* inward diffusion of F at the Rh(111) surface, the most weakly bound atom of an adsorbed layer of 5.3 F atoms/nm² (3 per cell), with the others left on the surface, from its most stable site on the surface to that 2.15 to 4.3 Å deep: RPBE on rescaled rev-vdW-DF2 geometries (remark: not checked against measurements; a lower route may have been missed) effective barrier for the overall process, ZPE not included 5.37 eV
* inward transport of boron atoms at the (101̄1)-oriented ruthenium surface, 1.5 B/nm², most stable site at depth ≤ 2.15 Å → most stable site at 2.15–4.3 Å depth: BEEF-vdW on rescaled rev-vdW-DF2 geometries (remark: not checked against measurements; a host atom moved far off its site) effective barrier for the overall process, ZPE not included 2.11 eV
* hydroxylated monoclinic HfO2(-111), with 2.3 terminal OH, 2.3 bridging OH and 2.3 H2O per nm², reaction O-H* + Ta(NMe2)5 → O-Ta(NMe2)4* + HNMe2 (first ligand exchange), 1.31 nm² cell: ωB97M-V//r2SCAN+rVV10 (remark: r2SCAN+rVV10 missed its lab check on barriers; the path ends above the lowest product, and the step's own rise may be far lower) max(Ej − Ei) over all states i and later states j of the reaction path, including the desorbed state 0.83 eV
* amorphous SiO2 with 2.1 OSiMe3 and 2.1 OH per nm², etch step (*O)3Si(OSi(CH3)3) + HF(g) + NH3(g) → (*O)2SiF(OSi(CH3)3) + *OH + NH3(g) (HF breaking the Si-O back bond, with NH3 as the proton's relay), at the Si that starts bonded to O at 1.59, O at 1.61, O at 1.65 and O at 1.65 Å, whose 1.61 Å bond breaks, 1.45 nm² cell: HSE06-D3(BJ)//r2SCAN+rVV10 (remark: r2SCAN+rVV10 missed its lab check on barriers; a better way to the gas may need less; one patch of a glass that a learned potential made; one site of one small amorphous model) max(E_later − E_earlier) over all pairs of states on the reaction pathway, desorption included 1.33 eV
* penetration of atomic nitrogen into the aluminum-terminated (110) surface of Al₃Ti, 5.7 N/nm² (4/cell), weakest-bound adatom, surface → subsurface (≤ 2.15 Å deep), most stable site of each, rest on the surface: RPBE on rescaled rev-vdW-DF2 geometries (remark: not checked against measurements) effective barrier for the overall process, ZPE not included 0.40 eV
* LaF₃(0001), ligand transfer F* + Zn(CH3)2 → CH3* + ZnF(CH3), which hands CH3 to a top La atom (originally bonded to 9 F), cell area 1.33 nm²: HSE06-D3(BJ)//r2SCAN+rVV10 (remark: r2SCAN+rVV10 missed its lab check on barriers; a lower path may exist; the ligand ends on another atom) largest cumulative energy rise from any state to a later one on the reaction and desorption pathway 2.55 eV
* N diffusion into the Al/Ni-terminated NiAl(110) surface, 5.7 nitrogen adatoms per square nanometer (4 per cell), all left on the surface but the most weakly bound, which moves from its best buried site no deeper than 2.15 Å to its best site 2.15 to 4.3 Å deep: RPBE on rescaled rev-vdW-DF2 geometries (remark: not checked against measurements) effective barrier for the overall process, ZPE not included 0.09 eV
* (110) ZnF₂ with one additional ZnF₂ unit, ligand transfer F* + AlCl(CH3)2 → CH3* + AlFCl(CH3), which hands CH3 to the added Zn atom (originally bonded to 5 F), cell area 1.65 nm²: RPBE//r2SCAN+rVV10 (remark: r2SCAN+rVV10 missed its lab check on barriers; a higher saddle may lie on the way; a more strongly bound state lies off this path; a surface atom is also pulled from its site) largest cumulative energy rise from any state to a later one on the reaction and desorption pathway 0.53 eV
* out-diffusion of sulfur at the (111) face of palladium, S areal density 1.7 nm⁻², from the energetically preferred site 2.15–4.3 Å below the surface to that in the top 2.15 Å: rev-vdW-DF2 (remark: not checked against measurements; the saddle leads to a state with a displaced host atom) effective barrier for the overall process, ZPE not included 0.65 eV, ZPE(TS) − ZPE(IS) -0.03 eV, attempt frequency ν0 (T = 300 °C) 9.6e+12 s⁻¹
* out-diffusion of fluorine at the (100) face of molybdenum, F areal density 1.3 nm⁻², from the energetically preferred site 2.15–4.3 Å below the surface to that in the top 2.15 Å: r2SCAN+rVV10 on rescaled rev-vdW-DF2 geometries (remark: not checked against measurements) effective barrier for the overall process, ZPE not included 0.33 eV